{"compound": "β-silicon nitride", "space_group": "P63/m", "system": "yttrium atom occupying a silicon lattice site (Y(Si)), charge +1, spin 1, about Cs symmetry, nucleus: Si with 4 N at 1.73 to 1.75 Å, 3.32 Å from the atom with the most spin, mean of 2 alike", "method": "DD-PBE0 on HSE06 geometries", "N↑ − N↓ in the atom's Voronoi cell [electrons]": 0.000}
{"compound": "isolated Cu adatom on strained Ni(111) (in-plane ε_xx = ε_yy = −1.5%)", "method": "r²SCAN+rVV10", "remark": "this method missed its lab check on metal adatoms", "E_ad, free-atom reference (negative for exothermic adsorption) [eV]": -3.334}
{"compound": "Cu2O", "space_group": "Pn-3m", "system": "Mn on Cu's site, with the pure elements as reservoirs", "method": "r²SCAN with HSE06 band edges", "remark": "not checked against measurements", "defect formation energy E^f for a mid-gap Fermi level [eV]": -1.00, "q minimizing the formation energy E_f(q) at E_F = E_g/2 above the VBM [e]": 1}
{"compound": "a single Mn adatom on Si(111), with one H on each top Si atom", "method": "r²SCAN+rVV10", "remark": "may depend on the cell and k-mesh", "shortest interatomic distance to H at the top of the lowest hopping barrier [angstrom]": 1.74, "saddle-point height over the outermost atom of the clean surface, lowest-energy hopping path [angstrom]": -0.17, "Bader charge at the saddle point of the lowest-barrier hop [e]": 0.64, "unsigned Hirshfeld spin moment of the adatom in the transition state for the easiest hop [μ_B]": 3.46}
{"compound": "gas-phase ligand exchange SiH3N(CH3)2 + AlH3 → SiH4 + AlH2(N(CH3)2)", "method": "PBE0-D3(BJ)//ωB97X-D3(BJ)", "remark": "not checked against measurements; the saddle lies below the separated products", "H(TS) − H(separated reactants) at 298 K on the singlet (S = 0) surface [kJ mol⁻¹]": -56.0}
{"compound": "bare α-Al2O3(0001)", "system": "surface O atom (bonded to 3 Al, and to Al of the adsorbate; 0.1 Å below the adsorbate-free surface's top heavy atom; one of 3 alike) beside intact adsorbed AlMe2Cl, coverage 0.73 per nm²", "method": "r²SCAN+rVV10", "length of the shortest oxygen–aluminum bond [angstrom]": 1.80, "largest bond length d(O–Al) [angstrom]": 2.05, "bond length between surface O and adsorbate Al [angstrom]": 1.94}
{"compound": "amorphous SiO2 with one OH group to six Si (modelled as Si36O75H6)", "system": "one CH4 molecule, at one cell's lowest site, centred 3.34 Å from the nearest atom of the undisturbed glass, closest contact H to H 2.57 Å", "method": "r²SCAN+rVV10", "remark": "not checked against measurements; the glass is a bond-switching model", "incorporation energy E_inc (free-gas reference, negative means bound) [eV]": -0.35, "zero-point energy correction to the solution energy [eV]": 0.03}
{"compound": "low-density a-InGaZnO4 (ρ = 5.24 g/cm³)", "system": "In atom (bonded to 5 O at 2.01 to 2.23 Å), defect-free quenched configuration #3", "method": "DFT-r2SCAN", "remark": "such values missed their lab check, which had only other elements; a learned potential made the glass", "¹¹⁵In quadrupole coupling C_Q (eQV_zz/h) [MHz]": -351, "asymmetry η_Q of the quadrupole coupling tensor": 0.73}
{"compound": "C2H4* → 2 CH2* on Al/Sc-terminated Al3Sc(111)", "method": "rev-vdW-DF2", "remark": "this method missed its lab check", "forward activation barrier from the adsorbed reactant [eV]": 1.35, "transition-state energy relative to the gas-phase reactant [eV]": 0.36}
{"compound": "alpha-quartz SiO2", "space_group": "P3221", "system": "B on Si's site next to a vacancy of O, in its lowest form at each charge", "method": "DD-r²SCAN", "remark": "the pair may not be bound; not checked against measurements", "minimum principal component of the elastic dipole tensor, charge state -1, Fermi level at the valence band maximum (positive for expansion) [eV]": -13.8, "intermediate principal double-force moment of the defect (elastic dipole, positive = expansive), charge -1, Fermi level at the top of the valence band [eV]": -2.8, "largest principal elastic dipole component, q = -1, Fermi level referenced to and set at the VBM (positive sign for lattice dilation) [eV]": 0.6}
{"compound": "c-indium oxide", "system": "oxygen–silicon defect pair (O(i)–Si(In)), charge +2, spin 1/2, on the In site with 6 O at a mean 2.19 Å, about C1 symmetry, nucleus: In with 6 O at 2.11 to 2.21 Å, 4.47 Å from the atom with the most spin", "method": "DD-PBE0 on HSE06 geometries", "remark": "the isotropic part lacks core polarization", "isotropic hyperfine coupling constant a_iso for ¹¹⁵In [MHz]": -18.8, "b(¹¹⁵In) (A∥ = a + 2b) [MHz]": 1.58}
{"compound": "Ru(0001)-(2×2) with 0.25 ML of O in hcp sites", "system": "C atom (bonded to H, 2 C and Hf; one of 10 alike) of intact adsorbed HfCp2Cl2, areal coverage of 0.99 per square nanometer", "method": "RPBE ΔSCF on r²SCAN+rVV10 geometries", "remark": "not checked against measurements", "core-level C 1s binding-energy shift (relative to C bonded to H, 2 C and Hf in gaseous HfCp2Cl2, after adding the adsorbate-free surface's work function) [eV]": -1.01}
{"compound": "one Ti atom on a free-standing pristine HfS2 monolayer with the octahedral 1T structure", "method": "HSE06+rVV10 on r²SCAN+rVV10 geometries", "remark": "the same calculation in r2SCAN+rVV10 missed its lab check; may not be converged", "E_bind at the most favourable binding site, free-atom reference, positive when bound [eV]": 3.79, "saddle-point energy for permeation relative to the free atom [eV]": -0.43}
{"compound": "Cl-covered Si(001)-2×1", "system": "reaction SiH4(g) + Cl* → SiH3* + HCl(g) (exchange with a surface group; the two bonds swap partners) at a surface Ge atom next to Si, 2.36 nm² cell", "method": "r²SCAN+rVV10", "remark": "not checked against measurements; includes a rearrangement after desorption; other bonds change too", "desorption energy of the gaseous product [eV]": -0.10}
{"compound": "amorphous multicomponent oxide with In, Ga and Zn cations in a mole ratio of 1:1:2", "system": "Zn atom (bonded to 4 O; 3.13 Å from the defect) at an O vacancy holding one H (charge +1; as H on metal; the missing O was bonded to 1 Ga and 2 Zn; nearest metals Zn at 1.7 Å, Zn at 1.8 Å, Ga at 2.6 Å, Zn at 3.1 Å and Ga at 3.2 Å)", "method": "DFT-r2SCAN", "remark": "such values missed their lab check; a learned potential made the glass", "C_Q(⁶⁷Zn) [MHz]": -27.3, "asymmetry η_Q of the quadrupole coupling tensor": 0.25}
{"compound": "hexagonal palladium silicide", "space_group": "P-62m", "system": "N(i) diffusion, along the slowest direction, in the (001) plane", "method": "r²SCAN + harmonic transition-state theory", "remark": "not checked against measurements; one saddle of the network is mostly a move of host atoms, with an assumed prefactor", "log10 diffusivity (m²/s, T = 100 °C)": -30.5, "log10 diffusivity (m²/s, T = 400 °C)": -20.0, "log10 diffusivity (m²/s, T = 800 °C)": -15.1, "Arrhenius activation energy E_a of diffusion at 400 °C [eV]": 1.74, "common logarithm of the diffusion frequency factor D₀ in m²/s at 400 °C": -6.9}
{"compound": "CO on Al-terminated theta-CuAl2(001)", "system": "slab cell with a surface area of 1.46 nm²", "method": "r²SCAN+rVV10//rev-vdW-DF2", "remark": "not checked against measurements; may be too high, as it was run without spin", "mean energy of adsorption per adsorbed species at 0.7 nm⁻² (more negative = stronger binding, zero = unbound) [eV]": -0.80}
{"compound": "t-Hf0.5Zr0.5O2:Gd (P42/nmc) with 6.25% Gd on the cation sublattice and 1.56% charge-compensating V_O on the O sublattice", "system": "in-plane lattice fixed to the polar phase's (111) plane at +1% biaxial strain, most stable orientation of this phase, one Hf15Zr15Gd2O63 special quasirandom structure", "method": "DFT-r2SCAN", "remark": "not checked against measurements; the tetragonal cell is distorted, and is tetragonal only on average; 4f levels left out", "calculated energy gap (counting any defect levels) [eV]": 4.6}
{"compound": "bare (001) surface of the monoclinic polymorph of WO3", "system": "ordered monolayer of the alcohol C18H38O (R-OH → RO* + H*, R = octadecyl, H* on a surface anion)", "method": "r²SCAN+rVV10 on rev-vdW-DF2 geometries", "remark": "this kind of calculation missed its lab check; at one density or more, protons moved, so the layer isn't quite the equation's product", "grafting density that minimizes the energy per molecule (candidates 1.84 and 3.69) [molecules/nm²]": 3.69}
{"compound": "breakdown of CH2C(O)CHCO already adsorbed on rhodium (111) into CH2C(CH)O* and CO*", "method": "RPBE//rev-vdW-DF2", "forward activation barrier from the adsorbed reactant [eV]": 0.60}
{"compound": "second transition state in the aqueous cleavage of the Si-N bond of Si(OSiH3)2(OH)-NHSiH3 (a cluster model of silicon oxynitride) by HF", "system": "3 further explicit waters, etchant at 1 mol/L, associative path; at this point: H transfer", "method": "B3LYP-D4/C-PCM", "Si–N distance to the leaving group [angstrom]": 1.803, "absolute value of the imaginary frequency [1/cm]": 787}
{"compound": "the reaction Mo(PhMe)2(g) + 14 HCOOH(g) → Mo(s) + 28 CO(g) + 22 H2(g)", "method": "ωB97M(2) with measured sublimation enthalpies", "remark": "the same calculation in ωB97M-V missed its lab check", "heat of reaction at 298 K (ΔH) [eV]": 21.09}
{"compound": "hydrogenated a-Si containing 10 atomic percent hydrogen (represented by H12Si108)", "system": "reaction Si-Si + HF → Si-F + H-Si of one molecule with one Si-Si bond, for cleavage of one 2.49 Å bond selected for a low saddle-point energy, between the attacked Si (bonded to 4 Si) and the leaving Si (bonded to 4 Si, at 82°, 111° and 132° to the bond)", "method": "PBE0-D3(BJ) on r²SCAN+rVV10 geometries", "remark": "the same calculation in r2SCAN+rVV10 missed its lab check on reaction energies; a learned potential made the glass; some cells of the glass have a lower form", "reaction energy relative to the gas-phase molecule and the pristine glass (negative = exothermic) [eV]": -1.59}
{"compound": "cubic trimolybdenum silicide", "space_group": "Pm-3n", "system": "one H atom captured by the Mo monovacancy", "method": "r²SCAN+rVV10 on rescaled r²SCAN geometries", "remark": "not checked against measurements", "base-10 logarithm of the number of vacancies per host atom needed to bind half of the hydrogen atoms at 100 °C": -15.8, "base-10 logarithm of the number of vacancies per host atom needed to bind half of the hydrogen atoms at 400 °C": -8.9, "base-10 logarithm of the number of vacancies per host atom needed to bind half of the hydrogen atoms at 800 °C": -5.6}
{"compound": "the reaction Ru(CO)4* → Ru(CO)3* + CO* on Al-terminated RuAl(100) precovered with 3.7 C2H5 per nm²", "system": "1.07 nm² cell", "method": "harmonic transition-state theory on RPBE//rev-vdW-DF2", "remark": "the layer rearranges into a higher form than its reference, and a lower one may exist; may be too fast, as any rise to the separated fragments isn't counted", "log10 γ (reaction probability per gas-phase collision with the surface, no blocking by the layer, 300 °C)": -7.3}
{"compound": "the gas-phase dissociative ionization e⁻ + GeMe3(SiMe3) → GeMe3⁺ + SiMe3 + 2 e⁻", "method": "B2GP-PLYP-D3(BJ)//ωB97X-D3(BJ)", "remark": "not checked against measurements", "thermodynamic threshold (T = 0 K) [eV]": 9.53}
{"compound": "two-atom system of uncharged Co and Rh in free space", "system": "lowest state found, head-on (180° c.m. scattering), c.m. energies", "method": "scalar-relativistic ωB97M-V", "remark": "not checked against measurements", "closest-approach distance at 1000 eV [angstrom]": 0.603, "closest-approach distance at 3000 eV [angstrom]": 0.428}
{"compound": "rutile TiO2 with 2 La_Ti and 2 H_i per 8-f.u. cell", "system": "most stable of the configurations considered, sp. gr. P1, a ≤ b (ideal rutile axes), single domain at 0 K, cell fixed at its stress-free shape and volume", "method": "DFT-PBEsol", "remark": "the same calculation in r2SCAN+rVV10 missed its lab check; the rutile cell is probably only metastable; the rutile cell is partly reconstructed; functionals disagree over twofold along one direction; functionals disagree on whether it's polar; the cell is polar, so this may be a frozen ferroelectric's response; undoped rutile TiO2 comes out much too soft", "lowest principal value of the static dielectric constant κ": 12.0, "principal static dielectric constant ε_2 (ε_1 ≤ ε_2 ≤ ε_3)": 36.0, "maximum principal static relative permittivity": 55.4}
{"compound": "zinc-blende AlAs", "space_group": "F-43m", "system": "Si on Al's site, charge +1, no free-carrier scattering, 1e20 defects/cm³", "method": "r²SCAN + T-matrix and Boltzmann transport", "remark": "this method missed its lab check on dopants that give free carriers; the defect's scattering is probably a little low", "lattice thermal conductivity suppression (1 − κ_L/κ_L,0) at 300 K [%]": 25, "defect contribution to the thermal resistivity at 300 K [m K/kW]": 3.3}
{"compound": "hexagonal CaIn2", "space_group": "P63/mmc", "system": "DFT-r2SCAN optimised crystal structure", "method": "r²SCAN + SOC + Boltzmann transport with a constant relaxation time", "remark": "the same calculation in r2SCAN missed its lab check on Hall coefficients for a constant mean free path; the mean Hall coefficient's sign depends on the scattering that is assumed; so anisotropic that a polycrystal's value can lie far from the mean", "low-field Hall coefficient R_0 for H ∥ a at T = 295 K [×10⁻¹⁰ m³/C]": 41.6, "ordinary Hall resistivity per unit field ρ_H/B at 295 K for weak B along c (negative for electron-like conduction) [×10⁻¹⁰ m³/C]": 13.5, "ordinary Hall coefficient R_0 in the weak-field limit at 295 K, averaged over directions (negative for electron-like carriers) [×10⁻¹⁰ m³/C]": 32.2}
{"compound": "clean Cu(111)", "system": "surface Cu atom (bonded to 9 Cu, and to C of the adsorbate; 0.1 Å above the adsorbate-free surface's top heavy atom; one of 2 alike) beside reacted MgCp2 (split into C5H5Mg (on Cu) and C5H5 (on Cu)), areal coverage of 1.14 per square nanometer", "method": "RPBE ΔSCF on r²SCAN+rVV10 geometries", "remark": "its lab check passed, but had no case like this; other products may be lower", "Cu 2p3/2 binding energy (referenced to the Fermi level, calibrated to one measured line) [eV]": 932.75, "Cu 2p3/2 binding energy shift relative to the substrate peak [eV]": -0.06}
{"compound": "O-vacancy defect near the interface of an amorphous ZrO2 film on amorphous Al2O3", "system": "at a depth of 4.2 Å in amorphous Al2O3 from interface 2, 3-fold coordinated by Al", "method": "DFT-r2SCAN", "remark": "one site in one model; shallow levels aren't counted; includes a wider rearrangement of the stack; a lower structure may be missing", "stable charge state q at E_F = E_V (amorphous ZrO2) [e]": 2, "most stable charge state when E_F lies at the CBM of a-ZrO2 [e]": 0.00}